First-principles data

AM05 predicts that Ir substituting for Si in alpha-cristobalite SiO2 (P41212) (1 in 8) (remark: doubtful: it includes the strain energy of another functional's geometry) has a substitution energy of 9.3 eV.
hybrid DFT (HSE06) predicts that the point defect Mn_Al (next to 1 C and 3 N) in Al8C3N4 (R-3m) (1 in every 24 substituted) has a DOS within ~0.4 eV of EF of 0.069 states/eV per atom, a near-EF spin polarization of 33.52 % and a maximum spin magnetic moment on a single atom of 3.657 μ_B.
r2SCAN+SOC predicts that a VPtB(001) slab (Cmcm) (4.4 Å slab) (remark: doubtful: it includes the strain energy of another functional's geometry) has a surface energy γ of 3.0 J m⁻².
DFT (PBEsol) predicts that Ag3Cu2NiSn2 (P-4m2) has a DOS within ~0.4 eV of EF of 0.333 states/eV per atom.
r2SCAN+SOC gives Ti5Ru4Ga (P4/mmm) a DOS within ~0.4 eV of EF of 0.538 states/eV per atom.
r2SCAN+D3(BJ) predicts that the point defect P_Se (site 1 of 6) in NbMo3Se6Te2 (P1) (1 in every 12 substituted) (remark: doubtful: the average over energy may be far from the value at the Fermi level itself, and can even change the other way) has a DOS within ~0.4 eV of EF of 0.365 states/eV per atom.
r2SCAN+rVV10 gives V5Cr4 (I4/mmm) a calculated Eg of 0.0 eV.
r2SCAN+rVV10 gives the point defect Mn_In in zinc-blende indium arsenide (doped with 25% manganese) a net spin magnetization integrated over the cell of 4 μ_B and a maximum spin magnetic moment on a single atom of 4.042 μ_B.
PET-MAD-S 1.6 (machine-learned potential) gives P substituting for Se (site 2 of 6) in HfPt3Se6Te2 (P3m1) (1 in 18) (remark: doubtful: it includes the strain energy of another functional's geometry) a substitution energy of 0.8 eV.
N12 gives a GaAlBi2(11-20) slab (R3m) (9.0 Å slab) a VBM depth below vacuum of 3.8 eV.
DFT (r2SCAN) gives MnPd4Cu2Ni2 (Imm2) a volume of 13 A^3/atom.
r2SCAN+SOC predicts that the point defect La_Rh^{0} in La5Rh2Ge (Fmmm) (32 atoms per supercell) has a DOS within ~0.4 eV of EF of 0.921 states/eV per atom.
DFT (PBEsol) gives Cu substituting for Ru (site 2 of 5) in Ru5Ni3 (P3m1) (20% Cu) a DOS within ~0.4 eV of EF of 1.266 states/eV per atom, a near-EF spin polarization of -14.35 %, a net spin magnetization integrated over the cell of 0.813 μ_B and a maximum spin magnetic moment on a single atom of 0.443 μ_B.
DFT-LDA predicts that the point defect Ge_Si^{0} (next to 2 Ge, 4 Mo, 4 Ru and 4 Si) in Mo2Ru3Si3Ge2 (P2/m) (30-atom supercell, referenced to the pure elements) (remark: doubtful: it includes the strain energy of another functional's geometry) has a formation enthalpy of 0.6 eV.
PBEsol+DMFT predicts that perovskite strontium ferrate(IV) has a max. long-lived d moment (PM state) of 3.704 μ_B and an instantaneous d-shell moment (maximum over sites) of 3.871 μ_B.
DFT (PBEsol) gives ScGaAlP3 (C222) (remark: doubtful) a directionally averaged hole effective mass (harmonic mean) of 0.655 m_e.